r²SCAN+rVV10 run on Y4Cd3In in R-3m finished: density ρ = 6.50 g cm⁻³, formation energy ΔEcp relative to the most competing phases = 0 meV/atom, cohesive energy Ec = 3.47 eV per atom, electronic density of states at the Fermi level N(EF) = 0.85 per eV per atom
DFT-r2SCAN run on dolomite-type SrSn(BO3)2 finished: ΔEf = -2.6 eV per atom
r²SCAN+rVV10 run on stannite CuZn2GaSe4 in I-42m, (110) surface finished: semilocal EA = 4.29 eV, ionization potential (semilocal DFT) = 5.35 eV
DFT-HSE06 run on Li16CuFe8B7O32 in C2 (remark: the magnetic order is undecided) finished: maximum on-site magnetic moment = 3.80 μB, magnetization = 0.15 T, lowest energy among non-FM spin configurations, referenced to FM = -5 meV per magnetic atom
DFT-r2SCAN run on Fe2Pt3 in Fdd2, (100) facet (remark: on (100), S nearest to Fe, H to Pt) finished: H2S dissociation barrier relative to the adsorbed molecule at the r2SCAN level = 0.27 eV, r²SCAN transition state energy for dissociative chemisorption of H2S = -0.57 eV
DFT-r2SCAN run on Hg12Cd11NiO24 in C2/m (remark: the magnetic order is undecided) finished: maximum on-site magnetic moment = 1.63 μB, magnetization = 0.03 T, lowest energy among non-FM spin configurations, referenced to FM = 0.0 meV per magnetic atom
DFT-r2SCAN run on cubic germanium telluride finished: ΔEf = 0.0 eV per atom [measured: GeTe (R3m): formation enthalpy -7.8 kcal/mol, or -0.169 eV/atom (298 K)]
DFT-r2SCAN run on SmZrF7 in P21 finished: density ρ = 4.27 g cm⁻³, formation energy ΔEcp relative to the most competing phases = 27 meV/atom